Simulation summary

compound & case & method & remark & result \\
\hline
HCHO(a) → HCO(a) + H(a) on the Mo(110) facet & - & rev-vdW-DF2 & this method missed its lab check & E$_{a}$ from the adsorbed reactant 0.41 eV; E$_{a}$,app (from the gas-phase reactant) -1.98 eV \\
CH$_{3}$NH(a) → CH$_{3}$N(a) + H(a) on the Ru(10$\bar{1}$1) facet & - & RPBE//rev-vdW-DF2 & - & E$_{a}$ from the adsorbed reactant 0.79 eV \\
the reaction HCHO* → CH2* + O* on Rh(211) & - & optB88-vdW//rev-vdW-DF2 & the same calculation in rev-vdW-DF2 missed its lab check & E$_{a}$ from the adsorbed reactant 0.98 eV; E$_{a}$,app (from the gas-phase reactant) -0.44 eV \\
breakdown of (CH3)2NNH2* into N(CH3)2* and NH2* on an Ir(111) surface carrying a preadsorbed F layer of 9.7 atoms per nm² & 1.03 nm² of surface per periodic cell & RPBE//rev-vdW-DF2 & the barrier may be too low, as DFT didn't follow the whole path & E$_{a}$ from the adsorbed reactant 0.90 eV; E$_{TS}$ − E(separately adsorbed products) 1.08 eV; transition-state destabilization relative to the clean surface, both energies referenced to the gas (positive = less stable) -1.03 eV \\